First-principles data

Crystal & Symmetry & Case & Theory & Remark & Result \\
\hline
monoclinic HfO2 & P21/c & C on O's site next to Nb on Hf's site, charge 0, spin 1/2, on the O site with 4 Hf at a mean 2.20 Å, about C1 symmetry, nucleus: Hf with 6 O at 2.03 to 2.25 Å and 1 C at 2.37 Å, 2.37 Å from the atom with the most spin & DD-PBE0 on HSE06 geometries & this charge is never the stable one & net spin on the atom (in its Voronoi cell) 0.067 electrons \\
monoclinic ZrO2 & P21/c & Cl on O's site next to Y on Zr's site, charge +1, spin 1/2, on the O site with 3 Zr at a mean 2.09 Å, about C1 symmetry, nucleus: Y with 6 O at 2.17 to 2.36 Å and 1 Cl at 2.74 Å, part of the defect, 3.76 Å from the atom with the most spin & DD-PBE0 on HSE06 geometries & this charge is never the stable one & net spin on the atom (in its Voronoi cell) -0.001 electrons \\
GaP & - & Tc incorporated on the Ga sublattice, charge -1, spin 1/2, about C3v symmetry, nucleus: Ga with 4 P at 2.34 to 2.36 Å, 3.79 Å from the atom with the most spin, mean of 3 alike & PBEsol on HSE06 geometries & - & net spin on the atom (in its Voronoi cell) 0.008 electrons \\
cubic diamond (C) & - & vanadium at a substitutional site, charge -1, spin 1, about Td symmetry, nucleus: C with 4 C at 1.54 to 1.56 Å, 2.95 Å from the atom with the most spin, mean of 12 alike & r2SCAN on HSE06 geometries & - & net spin on the atom (in its Voronoi cell) 0.002 electrons \\
wurtzite AlN & P63mc & B on Al's site next to Sc on Al's site, charge -1, spin 1/2, about C1 symmetry, nucleus: Sc with 5 N at 2.08 to 2.86 Å, part of the defect and with the most spin & PBEsol on HSE06 geometries & - & net spin on the atom (in its Voronoi cell) 0.273 electrons \\
4H-SiC & P6$_3$mc & complex formed by B incorporated on the Si sublattice and interstitial F, 4H polytype, charge -1, spin 1/2, on the quasi-cubic site of Si, about C1 symmetry, nucleus: Si with 4 C at 1.83 to 1.91 Å, 1.83 Å from the atom with the most spin & r2SCAN on HSE06 geometries & this charge is never the stable one & net spin on the atom (in its Voronoi cell) 0.007 electrons \\
ordered Hf$_{0.5}$Zr$_{0.5}$O$_2$ & Pc & complex formed by Al incorporated on the Zr sublattice and interstitial H, polar orthorhombic phase, Hf and Zr in alternate (001) planes, charge -1, spin 1/2, about C1 symmetry, nucleus: Zr with 7 O at 2.09 to 2.48 Å, with the most spin & hybrid DFT (HSE06) & this charge is never the stable one & net spin on the atom (in its Voronoi cell) 0.471 electrons; net s spin on the atom (in its PAW sphere) 0.039 electrons; net p spin on the atom (in its PAW sphere) -0.001 electrons; net d spin on the atom (in its PAW sphere) 0.347 electrons; net f spin on the atom (in its PAW sphere) 0.001 electrons \\
zinc-blende GaAs & F-43m & Ga on As's site next to Te on As's site, charge 0, spin 1/2, about Cs symmetry, nucleus: Ga with 3 As at 2.45 to 2.47 Å and 1 Ga at 2.56 Å, 2.56 Å from the atom with the most spin & DD-PBE0 on HSE06 geometries & - & net spin on the atom (in its Voronoi cell) 0.200 electrons \\
zinc-blende InP & F-43m & Ga on P's site, charge -1, spin 1/2, about C1 symmetry, nucleus: In with 1 Ga at 2.53 Å and 3 P at 2.57 to 2.61 Å, 2.53 Å from the atom with the most spin & hybrid DFT (HSE06) & - & net spin on the atom (in its Voronoi cell) 0.025 electrons; net s spin on the atom (in its PAW sphere) 0.003 electrons; net p spin on the atom (in its PAW sphere) 0.017 electrons; net d spin on the atom (in its PAW sphere) 0.007 electrons \\
Si & - & complex formed by Al at a substitutional site and Se at a substitutional site, charge 0, spin 1/2, about C3v symmetry, nucleus: Si with 4 Si at 2.36 Å, 3.86 Å from the atom with the most spin, mean of 3 alike & PBEsol on HSE06 geometries & probably depends on the cell's size & net spin on the atom (in its Voronoi cell) 0.009 electrons \\
HfSiO$_4$ & I4$_1$/amd & complex formed by Ti incorporated on the Hf sublattice and interstitial H, charge 0, spin 1/2, about C1 symmetry, nucleus: Ti with 8 O at 2.03 to 2.33 Å, part of the defect and with the most spin & PBEsol on HSE06 geometries & - & net spin on the atom (in its Voronoi cell) 0.889 electrons \\
cassiterite (SnO$_2$) & - & Ca incorporated on the Sn sublattice, charge 0, spin 1, about C2v symmetry, nucleus: Sn with 6 O at 2.00 to 2.09 Å, 3.67 Å from the atom with the most spin, mean of 4 alike & DD-PBE0 on HSE06 geometries & - & net spin on the atom (in its Voronoi cell) 0.000 electrons \\
GaN & - & complex formed by Mn incorporated on the Ga sublattice and Sc incorporated on the Ga sublattice, charge -1, spin 5/2, about Cs symmetry, nucleus: Mn with 4 N at 2.06 to 2.08 Å, part of the defect and with the most spin & DD-PBE0 on HSE06 geometries & - & net spin on the atom (in its Voronoi cell) 4.508 electrons \\
monoclinic Ga$_2$O$_3$ & - & As incorporated on the Ga sublattice, charge +1, spin 1/2, on the Ga site with 4 O at a mean 1.84 Å, about Cs symmetry, nucleus: O with 1 As at 1.80 Å and 2 Ga at 1.96 Å, 1.8 Å from the atom with the most spin & r2SCAN on HSE06 geometries & this charge is never the stable one & net spin on the atom (in its Voronoi cell) 0.187 electrons \\
hexagonal La$_2$O$_3$ & P-3m1 & Ge incorporated on the La sublattice, charge 0, spin 1/2, about C3v symmetry, nucleus: La with 7 O at 2.38 to 2.76 Å, 5.22 Å from the atom with the most spin, mean of 3 alike & DD-PBE0 on HSE06 geometries & this charge is never the stable one & net spin on the atom (in its Voronoi cell) 0.001 electrons \\
zinc-blende SiGe & F-43m & Ag on Si's site, an ordered alloy, charge 0, spin 1/2, about Cs symmetry, nucleus: Si with 4 Ge at 2.40 to 2.42 Å, 2.4 Å from the atom with the most spin, mean of 2 alike & DD-PBE0 on HSE06 geometries & not the lowest state that a search found; not HSE06's ground state; may be spin-contaminated; sensitive to the k-mesh & net spin on the atom (in its Voronoi cell) -0.004 electrons \\